According to r²SCAN, Ni3Si (trinickel silicide) (space group #221) (remark: not checked against measurements; uses lower magnetic states in which it wasn't relaxed) has an energy of formation of a Schottky defect per formula unit in the dilute limit of 6.44 eV, an energy to form two complementary antisites, unbound and far apart of 1.99 eV, an E_f(V_Ni + Ni_i) at infinite separation of 5.07 eV and an E_f(V_Si + Si_i) at infinite separation of 6.34 eV.
At the r²SCAN level, RhSi (rhodium silicide) (space group #198) (remark: not checked against measurements) shows an energy of formation of a Schottky defect per formula unit in the dilute limit of 2.27 eV, an energy to form two complementary antisites, unbound and far apart of 5.84 eV, an E_f(V_Rh + Rh_i) at infinite separation of 5.25 eV and an E_f(V_Si + Si_i) at infinite separation of 6.68 eV.
At the r²SCAN level, CoSi2 (cobalt disilicide) (space group #225) (remark: not checked against measurements) shows an energy of formation of a Schottky defect per formula unit in the dilute limit of 5.63 eV, an energy to form two complementary antisites, unbound and far apart of 2.84 eV, an E_f(V_Co + Co_i) at infinite separation of 1.44 eV and an E_f(V_Si + Si_i) at infinite separation of 4.78 eV.
According to PBEsol, NbSi2 (space group P6222) (remark: not checked against measurements) has an energy of formation of a Schottky defect per formula unit in the dilute limit of 7.51 eV, an energy to form two complementary antisites, unbound and far apart of 6.59 eV, an E_f(V_Nb + Nb_i) at infinite separation of 8.38 eV and an E_f(V_Si + Si_i) at infinite separation of 5.91 eV.
At the RPBE level, VSi2 (vanadium disilicide) (space group #180) (remark: not checked against measurements) shows an energy of formation of a Schottky defect per formula unit in the dilute limit of 5.76 eV, an energy to form two complementary antisites, unbound and far apart of 5.12 eV, an E_FP(V) for a non-interacting vacancy and interstitial of 7.25 eV and an E_f(V_Si + Si_i) at infinite separation of 6.26 eV.
At the r²SCAN level, AlMo3 (space group #223) (remark: not checked against measurements) shows an energy of formation of a Schottky defect per formula unit in the dilute limit of 12.90 eV, an energy to form two complementary antisites, unbound and far apart of 2.73 eV, an E_f(V_Mo + Mo_i) at infinite separation of 10.95 eV and an E_f(V_Al + Al_i) at infinite separation of 10.24 eV.
According to r²SCAN, LuAl2 (space group #227) (remark: not checked against measurements) has an energy of formation of a Schottky defect per formula unit in the dilute limit of 5.31 eV, an energy to form two complementary antisites, unbound and far apart of 3.42 eV, an E_f(V_Al + Al_i) at infinite separation of 5.82 eV and an E_f(V_Lu + Lu_i) at infinite separation of 8.27 eV.
According to r²SCAN, AlIr (space group #221) (remark: not checked against measurements; pairs of vacancies form at almost no cost in this crystal) has an energy of formation of a Schottky defect per formula unit in the dilute limit of -0.21 eV, an energy to form two complementary antisites, unbound and far apart of 6.11 eV, an E_f(V_Ir + Ir_i) at infinite separation of 8.17 eV and an E_f(V_Al + Al_i) at infinite separation of 8.80 eV.
At the r²SCAN level, TaSi2 (tantalum disilicide) (space group #180) (remark: not checked against measurements) shows an energy of formation of a Schottky defect per formula unit in the dilute limit of 6.00 eV, an energy to form two complementary antisites, unbound and far apart of 6.79 eV, an E_f(V_Ta + Ta_i) at infinite separation of 8.93 eV and an E_f(V_Si + Si_i) at infinite separation of 6.09 eV.
At the r²SCAN level, Mo3Al8 (space group #12) (cell with β = 101°) (remark: not checked against measurements; uses lower magnetic states in which it wasn't relaxed) shows an energy of formation of a Schottky defect per formula unit in the dilute limit of 22.64 eV, an energy to form two complementary antisites, unbound and far apart of 4.02 eV, an E_f(V_Al + Al_i) at infinite separation of 6.20 eV and an E_f(V_Mo + Mo_i) at infinite separation of 7.82 eV.
At the r²SCAN level, LiAl (lithium aluminide) (space group #227) (remark: not checked against measurements) shows an energy of formation of a Schottky defect per formula unit in the dilute limit of 0.27 eV, an energy to form two complementary antisites, unbound and far apart of 0.97 eV, an E_f(V_Li + Li_i) at infinite separation of 1.97 eV and an E_f(V_Al + Al_i) at infinite separation of 3.36 eV.
According to r²SCAN, Al3Os2 (space group #139) (remark: not checked against measurements; uses lower magnetic states in which it wasn't relaxed) has an energy of formation of a Schottky defect per formula unit in the dilute limit of 11.31 eV, an energy to form two complementary antisites, unbound and far apart of 2.67 eV, an E_f(V_Os + Os_i) at infinite separation of 9.04 eV and an E_f(V_Al + Al_i) at infinite separation of 7.79 eV.
According to RPBE, NiAl3 (space group #62) (remark: not checked against measurements) has an energy of formation of a Schottky defect per formula unit in the dilute limit of 5.04 eV, an energy to form two complementary antisites, unbound and far apart of 2.43 eV, an E_f(V_Al + Al_i) at infinite separation of 3.57 eV and an E_f(V_Ni + Ni_i) at infinite separation of 2.06 eV.
At the RPBE level, CaSi (calcium monosilicide) (space group #63) (remark: not checked against measurements) shows an energy of formation of a Schottky defect per formula unit in the dilute limit of 2.46 eV, an energy to form two complementary antisites, unbound and far apart of 5.13 eV, an E_f(V_Ca + Ca_i) at infinite separation of 4.97 eV and an E_f(V_Si + Si_i) at infinite separation of 3.58 eV.
According to PBEsol, AlPd (space group #198) (remark: not checked against measurements) has an energy of formation of a Schottky defect per formula unit in the dilute limit of 3.61 eV, an energy to form two complementary antisites, unbound and far apart of 3.18 eV, an E_f(V_Pd + Pd_i) at infinite separation of 5.14 eV and an E_f(V_Al + Al_i) at infinite separation of 5.79 eV.